formula; symmetry; case; theory; result
GaAl5N6; Cm; O substituting for N (site 4 of 6), 8.33% O; GGA-PBE; "computed widest gap near the Fermi level 3.123 eV; computed gap between filled and empty levels 0.000 eV"
AgPTe₃; C2/m, no. 12; -; GGA-PBE; "density 5.839 g/cm³; mean distance to the nearest neighbour 2.626 Å; lattice constant a 11.99 Å; lattice constant b 7.883 Å; lattice constant c 7.299 Å; β of the conventional cell 120.7 °"